Calculated properties

When C₁₄H₃₀Cl₂N₄O₈ [P1] (at 1 GPa) is calculated with HSE06+D3(BJ), the computed smallest direct gap is 6.242 eV.